DFT results

MgPb3TeSe3 (space group Pm)
functional: r²SCAN
calculated smallest direct gap: 0.590 eV

α-gallium sesquioxide, +6.75% shear deformation between [11-20] and [1-100]
functional: HSE
calculated smallest direct gap: 4.652 eV
median energy of the optical transitions: 11.88 eV
experiment: unstrained Ga2O3 (α (corundum), R-3c): smallest direct gap = 5.3 eV